{"compound": "freestanding HfO₂ membrane with (011) faces and 12 cation layers, derived from the polar oIII polymorph (Pca2_1)", "system": "polar axis [001], coverage of 3 H₂O per 37 Å² on each face, with 1 H⁺ per 37 Å² shifted from the positive face to the negative face", "method": "r2SCAN+rVV10", "remark": "not checked against measurements", "surface energy σ (mean of both faces, relative to the crystal and free H2O at 0 K) [J m-2]": -0.1, "formation energy relative to monoclinic P21/c bulk and gas-phase H₂O at 0 K [meV per cation]": 27.2, "energy of the parent bulk crystal relative to the bulk monoclinic (P21/c) phase [meV per cation]": 44.8, "H₂O adsorption energy per cell relative to the bare film (negative = favorable) [eV]": -11.557}
{"compound": "unsupported (110) nanosheet comprising 3 cationic layers of c-ZrO₂ (Fm-3m)", "system": "both faces clean, not allowed to lower its symmetry", "method": "one-shot HSE06 on r2SCAN+rVV10 orbitals and geometries", "remark": "not checked against measurements; keeps its phase only while its symmetry is held", "surface energy σ (mean of both faces) [J m-2]": 1.8, "relative energy with the bulk monoclinic (P21/c) phase set to zero [meV per cation]": 1502.7}
{"compound": "substrate-free Hf₀.₅Zr₀.₅O₂ film 5 cation layers thick, cut parallel to the (1̄11) plane of the monoclinic P21/c crystal", "system": "alternating Hf/Zr layers, 2 substitution(s) of 2 F for one O per 44 Å² cell on each side", "method": "r2SCAN on r2SCAN+rVV10 geometries", "remark": "not checked against measurements", "surface energy σ (mean of both faces, relative to the crystal and free HF and H2O at 0 K) [J m-2]": -0.3, "total energy referenced to the monoclinic (P21/c) bulk crystal and isolated HF and H₂O at T = 0 K [meV per cation]": -87.5, "ΔE per O → 2 F exchange vs. the bare slab (HF in, H₂O out, negative if favorable) [eV]": -2.079, "absolute difference in E_vac between the top and bottom surfaces [eV]": 0.87}
{"compound": "Ni₂Al₃", "space_group": "P3̄m1", "system": "(101̄2) facet, outer planes as cut: AlNi/AlNi/Al/AlNi at depths of 0.0/0.5/1.3/2.0 Å, axes: 4.0 × 4.0 × 4.9 Å", "method": "rev-vdW-DF2", "remark": "not checked against measurements", "surface energy σ (at mid-range chemical potentials) [J m-2]": 2.6, "surface energy σ (Al-poor limit) [J m-2]": 2.6, "surface energy σ (Al-rich limit) [J m-2]": 2.7}
{"compound": "a free-standing (001) film of 10 cation layers cut from rutile (P42/mnm) TiO2", "system": "2×2 cell, with 4 HCl taken up on each face per 84 Å² cell", "method": "one-shot HSE06 on r2SCAN+rVV10 orbitals and geometries", "remark": "not checked against measurements", "surface energy σ (mean of both faces, relative to the crystal and free HCl at 0 K) [J m-2]": 0.1, "total-energy change on adsorption per HCl added to the pristine slab (negative if stabilizing) [eV]": -1.535}
{"compound": "a free-standing (001) film of 6 cation layers cut from θ (C2/m) Al2O3", "system": "indexed on a 11.8 × 2.9 × 5.6 Å cell, 2×1 cell, with 2 HF taken up on each face per 34 Å² cell", "method": "r2SCAN on r2SCAN+rVV10 geometries", "remark": "not checked against measurements", "surface energy σ (mean of both faces, relative to the crystal and free HF at 0 K) [J m-2]": -0.8, "ΔE vs. bulk α phase (R3̄c) + free HF at 0 K [meV per cation]": -83.3, "energy of the crystal that it was cut from relative to the bulk α (corundum, R-3c) phase [meV per cation]": 54.6, "total-energy change on adsorption per HF added to the pristine slab (negative if stabilizing) [eV]": -3.499}
{"compound": "CuAl₂", "space_group": "I4/mcm", "system": "(211) facet, outer planes as cut: Al/Al/Al/Al at depths of 0.0/0.3/0.4/0.7 Å, axes: 6.0 × 6.0 × 4.9 Å", "method": "rev-vdW-DF2", "remark": "not checked against measurements", "surface energy σ (at mid-range chemical potentials) [J m-2]": 1.2, "surface energy σ (Al-poor limit) [J m-2]": 1.2, "surface energy σ (Al-rich limit) [J m-2]": 1.1}
{"compound": "Ag", "space_group": "Fm3̄m", "system": "(111) facet, without surface reconstruction", "method": "LDA on rescaled PBEsol geometries", "remark": "not checked against measurements", "surface energy σ [J m-2]": 1.2, "measured": "Ag (Fm-3m): mean surface energy = 1.14 J/m²"}
{"compound": "cubic AlN (100) slab model (rock salt, Fm-3m, 12 cation layers, no substrate)", "system": "nothing adsorbed on either face", "method": "one-shot HSE06 on r2SCAN+rVV10 orbitals and geometries", "remark": "not checked against measurements", "surface energy σ (mean of both faces) [J m-2]": 1.5, "energy difference ΔE relative to the bulk P63mc wurtzite polymorph [meV per cation]": 439.9, "energy of the crystal that it was cut from relative to the bulk wurtzite (P63mc) phase [meV per cation]": 314.4}
{"compound": "a free-standing (11-20) film of 3 cation layers cut from α (corundum, R-3c) Ga2O3", "system": "indexed on a 5.0 × 5.0 × 13.4 Å cell, bare", "method": "r2SCAN+rVV10", "remark": "not checked against measurements; it may have no barrier to the lower form; only metastable", "surface energy σ (mean of both faces) [J m-2]": 1.9, "energy relative to the bulk β (C2/m) phase [meV per cation]": 776.1, "E_rel with respect to the lowest minimum located for this film [meV per cation]": 77, "absolute difference in E_vac between the top and bottom surfaces [eV]": 0.00}
{"compound": "NiSi₂", "system": "(553) facet, CaF2 type, unreconstructed, vicinal of (111), intact Si-Ni-Si terrace layer, lowest-energy edge (PBEsol, midpoint μ), min. CN = 6 at Ni, stoichiometric", "method": "LDA on rescaled PBEsol geometries", "remark": "not checked against measurements", "surface energy σ [J m-2]": 1.4}
{"compound": "HfSi", "space_group": "Pnma", "system": "(100) surface, outer planes as cut: Hf/Si/Si/Hf at depths of 0.0/0.9/1.5/2.4 Å, axes: 6.9 × 3.8 × 5.2 Å", "method": "RPBE//rev-vdW-DF2", "remark": "not checked against measurements", "surface energy σ [J m-2]": 2.3}